Simulation summary

HSE06-D3(BJ)//r2SCAN+rVV10 run on H-covered GaN(0001), neutral Zn atom on Ga's site, H on three top atoms in four, 1.05 nm² cell (remark: r2SCAN+rVV10 missed its lab check; its electronic state is in doubt; the polar slab has an unscreened field) finished: energy of segregation to atomic layer 3 from atomic layer 5 (negative values favor segregation) = 0.01 eV